Calculated properties

- AuBe5-type ZrNi5, (100) surface, outermost layer half a plane of Ni, subsurface 2 Ni: DFT (r2SCAN) local moment on the nickel atoms nearest the surface 0.74 μB
- TaCrP (Pnma), (100) surface, outermost layer P, subsurface Cr: DFT (r2SCAN) local moment on the chromium atoms nearest the surface 3.04 μB
- NpI3 (neptunium triiodide) (Cmcm), (001) surface, outermost layer I, subsurface NpI, I and I: r2SCAN+rVV10 local moment on the neptunium atoms nearest the surface 3.87 μB
- VOs (Pm-3m), (110) surface, ending in VOs over VOs: DFT (r2SCAN) local moment on the vanadium atoms nearest the surface 0.45 μB
- Mn3Pd7 (C2/m), (010) surface, outermost layer Mn3Pd7, subsurface Mn3Pd7: DFT (r2SCAN) local moment on the manganese atoms nearest the surface 4.30 μB
- C15 NbCo2, (110) surface, outermost layer half a plane of Co, subsurface NbCo: DFT (r2SCAN) local moment on the cobalt atoms nearest the surface 2.02 μB
- K2Mn3S4 (P2/c), (001) surface, outermost layer half a plane of K, subsurface Mn: DFT (r2SCAN) local moment on the manganese atoms nearest the surface 4.09 μB
- HfTaFe4 (F-43m), (100) surface, ending in half a plane of Hf over 2 Fe: DFT (r2SCAN) local moment on the hafnium atoms nearest the surface 0.43 μB, local moment on the iron atoms nearest the surface 2.83 μB, local moment on the tantalum atoms nearest the surface 0.66 μB
- Ba2F5 (Ibam), (110) surface, ending in F over Ba: DFT (r2SCAN) local moment on the fluorine atoms nearest the surface 0.01 μB
- hcp Co (P63/mmc), (10-11) surface, ending in Co over Co: DFT (r2SCAN) local moment on the cobalt atoms nearest the surface 2.06 μB
- Bi6RuO12 (P-1), (1-10) surface, outermost layer Bi, subsurface O: DFT (r2SCAN) local moment on the ruthenium atoms nearest the surface 1.10 μB
- GdH2 (gadolinium dihydride) (Fm-3m), (100) surface, outermost layer half a plane of Gd, subsurface 2 H: DFT (r2SCAN) local moment on the gadolinium atoms nearest the surface 6.89 μB